Relaxed structures from a DFT study of an uncharged 180° domain wall in an NbOI2-type monolayer of TiOI2; started between two chains

They can include metastable forms, forms that only their symmetry keeps from distorting, and reference structures, such as a clean host or a free molecule. Many lattices were held, and may come from another functional.

A free-standing sheet (8 I, 4 O and 4 Ti atoms), relaxed in r2SCAN+rVV10:
16
Lattice="3.8097 0 0 0 15.623 0 0 0 18" pbc="T T F"
I 0.05 0 7.004
I 0.05 3.906 7.005
I 0.05 7.812 7.004
I 0.05 11.717 7.005
Ti 0.269 1.952 9
O 1.976 1.954 9
Ti 0.269 5.859 9
O 1.976 5.857 9
O 1.934 9.766 9
Ti 3.641 9.764 9
O 1.934 13.669 9
Ti 3.641 13.671 9
I 0.05 0 10.996
I 0.05 3.906 10.995
I 0.05 7.812 10.996
I 0.05 11.717 10.995

A free-standing sheet (8 I, 4 O and 4 Ti atoms), relaxed in r2SCAN+rVV10:
16
Lattice="3.8097 0 0 0 15.623 0 0 0 18" pbc="T T F"
I 0.05 0 7.005
I 0.05 3.906 7.004
I 0.05 7.812 7.005
I 0.05 11.717 7.004
O 1.934 1.951 9
Ti 3.641 1.953 9
Ti 0.269 5.858 9
O 1.976 5.86 9
Ti 0.269 9.765 9
O 1.976 9.763 9
O 1.934 13.672 9
Ti 3.641 13.67 9
I 0.05 0 10.995
I 0.05 3.906 10.996
I 0.05 7.812 10.995
I 0.05 11.717 10.996

A free-standing sheet (16 I, 8 O and 8 Ti atoms), relaxed in r2SCAN+rVV10:
32
Lattice="3.8097 0 0 0 31.2461 0 0 0 18" pbc="T T F"
I 0.05 0 7.004
I 0.05 3.905 7.005
I 0.052 7.812 7.006
I 0.05 11.718 7.005
I 0.05 15.623 7.004
I 0.05 19.528 7.005
I 0.048 23.435 7.006
I 0.05 27.341 7.005
Ti 0.268 1.952 9
O 1.975 1.954 9
Ti 0.274 5.858 9
O 1.98 5.858 9
Ti 0.274 9.765 9
O 1.98 9.765 9
Ti 0.268 13.671 9
O 1.975 13.669 9
O 1.935 17.577 9
Ti 3.642 17.575 9
O 1.93 21.481 9
Ti 3.636 21.481 9
O 1.93 25.388 9
Ti 3.636 25.388 9
O 1.935 29.292 9
Ti 3.642 29.294 9
I 0.05 0 10.996
I 0.05 3.905 10.995
I 0.052 7.812 10.994
I 0.05 11.718 10.995
I 0.05 15.623 10.996
I 0.05 19.528 10.995
I 0.048 23.435 10.994
I 0.05 27.341 10.995

A free-standing sheet (16 I, 8 O and 8 Ti atoms), relaxed in r2SCAN+rVV10:
32
Lattice="3.8097 0 0 0 31.2461 0 0 0 18" pbc="T T F"
I 3.798 0 7.006
I 3.798 3.906 7.006
I 3.798 7.812 7.006
I 3.798 11.717 7.006
I 3.798 15.623 7.006
I 3.798 19.529 7.006
I 3.798 23.435 7.006
I 3.798 27.34 7.006
Ti 0.211 1.953 9
O 1.918 1.953 9
Ti 0.211 5.859 9
O 1.918 5.859 9
Ti 0.211 9.764 9
O 1.918 9.764 9
Ti 0.211 13.67 9
O 1.918 13.67 9
Ti 0.211 17.576 9
O 1.918 17.576 9
Ti 0.211 21.482 9
O 1.918 21.482 9
Ti 0.211 25.387 9
O 1.918 25.387 9
Ti 0.211 29.293 9
O 1.918 29.293 9
I 3.798 0 10.994
I 3.798 3.906 10.994
I 3.798 7.812 10.994
I 3.798 11.717 10.994
I 3.798 15.623 10.994
I 3.798 19.529 10.994
I 3.798 23.435 10.994
I 3.798 27.34 10.994

A free-standing sheet (16 I, 8 O and 8 Ti atoms), relaxed in r2SCAN+rVV10:
32
Lattice="3.8097 0 0 0 31.2461 0 0 0 18" pbc="T T F"
I 0.05 0 7.005
I 0.05 3.906 7.004
I 0.05 7.811 7.005
I 0.052 11.717 7.006
I 0.05 15.623 7.005
I 0.05 19.529 7.004
I 0.05 23.434 7.005
I 0.048 27.34 7.006
O 1.935 1.952 9
Ti 3.642 1.954 9
Ti 0.268 5.858 9
O 1.975 5.86 9
Ti 0.274 9.764 9
O 1.98 9.764 9
Ti 0.274 13.67 9
O 1.98 13.671 9
Ti 0.268 17.577 9
O 1.975 17.575 9
O 1.935 21.483 9
Ti 3.642 21.481 9
O 1.93 25.387 9
Ti 3.636 25.387 9
O 1.93 29.294 9
Ti 3.636 29.294 9
I 0.05 0 10.995
I 0.05 3.906 10.996
I 0.05 7.811 10.995
I 0.052 11.717 10.994
I 0.05 15.623 10.995
I 0.05 19.529 10.996
I 0.05 23.434 10.995
I 0.048 27.34 10.994

A free-standing sheet (8 I, 4 O and 4 Ti atoms), relaxed in PBEsol:
16
Lattice="3.7697 0 0 0 15.4797 0 0 0 18" pbc="T T F"
I 0.05 0 7.013
I 0.043 3.87 7.013
I 0.05 7.74 7.013
I 0.056 11.61 7.013
Ti 0.229 1.936 9
O 1.957 1.938 9
Ti 0.229 5.804 9
O 1.957 5.801 9
O 1.912 9.678 9
Ti 3.64 9.675 9
O 1.912 13.541 9
Ti 3.64 13.544 9
I 0.05 0 10.987
I 0.043 3.87 10.987
I 0.05 7.74 10.987
I 0.056 11.61 10.987

A free-standing sheet (16 I, 8 O and 8 Ti atoms), relaxed in PBEsol:
32
Lattice="3.7697 0 0 0 30.9594 0 0 0 18" pbc="T T F"
I 0.05 0 7.013
I 0.044 3.87 7.013
I 0.045 7.74 7.014
I 0.044 11.61 7.013
I 0.05 15.48 7.013
I 0.056 19.35 7.013
I 0.055 23.22 7.014
I 0.056 27.09 7.013
Ti 0.228 1.935 9
O 1.956 1.938 9
Ti 0.232 5.804 9
O 1.959 5.804 9
Ti 0.232 9.675 9
O 1.959 9.675 9
Ti 0.228 13.545 9
O 1.956 13.542 9
O 1.913 17.418 9
Ti 3.641 17.415 9
O 1.91 21.284 9
Ti 3.637 21.284 9
O 1.91 25.155 9
Ti 3.637 25.155 9
O 1.913 29.021 9
Ti 3.641 29.024 9
I 0.05 0 10.987
I 0.044 3.87 10.987
I 0.045 7.74 10.986
I 0.044 11.61 10.987
I 0.05 15.48 10.987
I 0.056 19.35 10.987
I 0.055 23.22 10.986
I 0.056 27.09 10.987

A free-standing sheet (16 I, 8 O and 8 Ti atoms), relaxed in PBEsol:
32
Lattice="3.7697 0 0 0 30.9594 0 0 0 18" pbc="T T F"
I 3.765 0 7.014
I 3.765 3.87 7.014
I 3.765 7.74 7.014
I 3.765 11.61 7.014
I 3.765 15.48 7.014
I 3.765 19.35 7.014
I 3.765 23.22 7.014
I 3.765 27.089 7.014
Ti 0.183 1.935 9
O 1.91 1.935 9
Ti 0.183 5.805 9
O 1.91 5.805 9
Ti 0.183 9.675 9
O 1.91 9.675 9
Ti 0.183 13.545 9
O 1.91 13.545 9
Ti 0.183 17.415 9
O 1.91 17.415 9
Ti 0.183 21.285 9
O 1.91 21.285 9
Ti 0.183 25.154 9
O 1.91 25.154 9
Ti 0.183 29.024 9
O 1.91 29.024 9
I 3.765 0 10.986
I 3.765 3.87 10.986
I 3.765 7.74 10.986
I 3.765 11.61 10.986
I 3.765 15.48 10.986
I 3.765 19.35 10.986
I 3.765 23.22 10.986
I 3.765 27.089 10.986

A free-standing sheet (16 I, 8 O and 8 Ti atoms), relaxed in PBEsol:
32
Lattice="3.7697 0 0 0 30.9594 0 0 0 18" pbc="T T F"
I 0.056 0 7.013
I 0.05 3.87 7.013
I 0.044 7.74 7.013
I 0.044 11.61 7.014
I 0.044 15.48 7.013
I 0.05 19.35 7.013
I 0.056 23.219 7.013
I 0.055 27.089 7.014
O 1.913 1.932 9
Ti 3.641 1.935 9
Ti 0.228 5.805 9
O 1.956 5.808 9
Ti 0.232 9.674 9
O 1.959 9.674 9
Ti 0.232 13.545 9
O 1.959 13.545 9
Ti 0.228 17.414 9
O 1.956 17.411 9
O 1.913 21.288 9
Ti 3.641 21.285 9
O 1.91 25.154 9
Ti 3.637 25.154 9
O 1.91 29.025 9
Ti 3.637 29.025 9
I 0.056 0 10.987
I 0.05 3.87 10.987
I 0.044 7.74 10.987
I 0.044 11.61 10.986
I 0.044 15.48 10.987
I 0.05 19.35 10.987
I 0.056 23.219 10.987
I 0.055 27.089 10.986

A free-standing sheet (8 I, 4 O and 4 Ti atoms), relaxed in LDA:
16
Lattice="3.6891 0 0 0 15.2799 0 0 0 18" pbc="T T F"
I 0.049 0 7.015
I 0.047 3.82 7.015
I 0.049 7.64 7.015
I 0.05 11.46 7.015
Ti 0.12 1.91 9
O 1.905 1.91 9
Ti 0.12 5.73 9
O 1.905 5.73 9
O 1.881 9.55 9
Ti 3.666 9.55 9
O 1.881 13.37 9
Ti 3.666 13.37 9
I 0.049 0 10.985
I 0.047 3.82 10.985
I 0.049 7.64 10.985
I 0.05 11.46 10.985

A free-standing sheet (16 I, 8 O and 8 Ti atoms), relaxed in LDA:
32
Lattice="3.6891 0 0 0 30.5599 0 0 0 18" pbc="T T F"
I 0.049 0 7.015
I 0.048 3.82 7.015
I 0.048 7.64 7.015
I 0.048 11.46 7.015
I 0.049 15.28 7.015
I 0.049 19.1 7.015
I 0.049 22.92 7.015
I 0.049 26.74 7.015
Ti 0.118 1.91 9
O 1.905 1.909 9
Ti 0.123 5.73 9
O 1.908 5.73 9
Ti 0.123 9.55 9
O 1.908 9.55 9
Ti 0.118 13.37 9
O 1.905 13.37 9
O 1.881 17.189 9
Ti 3.668 17.19 9
O 1.878 21.01 9
Ti 3.663 21.01 9
O 1.878 24.83 9
Ti 3.663 24.83 9
Ti 3.668 28.65 9
O 1.881 28.65 9
I 0.049 0 10.985
I 0.048 3.82 10.985
I 0.048 7.64 10.985
I 0.048 11.46 10.985
I 0.049 15.28 10.985
I 0.049 19.1 10.985
I 0.049 22.92 10.985
I 0.049 26.74 10.985

A free-standing sheet (16 I, 8 O and 8 Ti atoms), relaxed in LDA:
32
Lattice="3.6891 0 0 0 30.5599 0 0 0 18" pbc="T T F"
I 0.025 0 7.015
I 0.025 3.82 7.015
I 0.025 7.64 7.015
I 0.025 11.46 7.015
I 0.025 15.28 7.015
I 0.025 19.1 7.015
I 0.025 22.92 7.015
I 0.025 26.74 7.015
Ti 0.103 1.91 9
O 1.886 1.91 9
Ti 0.103 5.73 9
O 1.886 5.73 9
O 1.886 9.55 9
Ti 0.103 9.55 9
Ti 0.103 13.37 9
O 1.886 13.37 9
Ti 0.103 17.19 9
O 1.886 17.19 9
Ti 0.103 21.01 9
O 1.886 21.01 9
Ti 0.103 24.83 9
O 1.886 24.83 9
Ti 0.103 28.65 9
O 1.886 28.65 9
I 0.025 0 10.985
I 0.025 3.82 10.985
I 0.025 7.64 10.985
I 0.025 11.46 10.985
I 0.025 15.28 10.985
I 0.025 19.1 10.985
I 0.025 22.92 10.985
I 0.025 26.74 10.985

A free-standing sheet (16 I, 8 O and 8 Ti atoms), relaxed in LDA:
32
Lattice="3.6891 0 0 0 30.5599 0 0 0 18" pbc="T T F"
I 0.051 0 7.015
I 0.049 3.82 7.015
I 0.046 7.64 7.015
I 0.046 11.46 7.015
I 0.046 15.28 7.015
I 0.049 19.1 7.015
I 0.051 22.92 7.015
I 0.051 26.74 7.015
O 1.882 1.91 9
Ti 3.669 1.91 9
Ti 0.117 5.73 9
O 1.904 5.73 9
O 1.906 9.55 9
Ti 0.121 9.55 9
Ti 0.121 13.37 9
O 1.906 13.37 9
Ti 0.117 17.19 9
O 1.904 17.19 9
O 1.882 21.009 9
Ti 3.669 21.01 9
O 1.88 24.83 9
Ti 3.665 24.83 9
O 1.88 28.65 9
Ti 3.665 28.65 9
I 0.051 0 10.985
I 0.049 3.82 10.985
I 0.046 7.64 10.985
I 0.046 11.46 10.985
I 0.046 15.28 10.985
I 0.049 19.1 10.985
I 0.051 22.92 10.985
I 0.051 26.74 10.985
